DFT results

Task: estimate the r2SCAN+rVV10 result for HgZn2Se3 (33-1) in Cc (top layer Se, then HgZn2Se2 and, on the other side, top layer HgZn2Se2, then Se).
Answer: averaged surface energy E_surf 0.46 J/m² and average tensile surface stress (τ_11 + τ_22)/2 0.3 N/m

Task: estimate the DFT-r2SCAN result for TiMo5Si2 (110) in P-4m2 (top layer 2 Si, then 2 Mo and, on the other side, top layer 2 Mo, then TiMo).
Answer: averaged surface energy E_surf 2.91 J/m² and average tensile surface stress (τ_11 + τ_22)/2 2.7 N/m

Task: estimate the DFT-r2SCAN result for LaPtZn3 (001) in Cmcm (top layer LaPtZn, then 2 Zn and, on the other side, top layer 2 Zn, then LaPtZn).
Answer: averaged surface energy E_surf 1.21 J/m² and average tensile surface stress (τ_11 + τ_22)/2 0.0 N/m

Q: What does DFT-r2SCAN give for cubic double perovskite Sr2MgWO6 (100) (top layer Sr2O2, then MgWO4 and, on the other side, top layer MgWO4, then Sr2O2)?
A: The averaged surface energy E_surf is 1.32 J/m², the offset of occupied surface levels above the VB edge is 0.83 eV and the average tensile surface stress (τ_11 + τ_22)/2 is 1.9 N/m.